Simulation summary

Within GGA-PBEsol, AgSnAs (P4_2/mmc, No. 131) (in the AgPbAs lattice) is found to have a mean nearest-neighbour (NN) spacing of 2.623 Å and a mean distance between the tin site and the 4 closest atoms of 2.986 Å.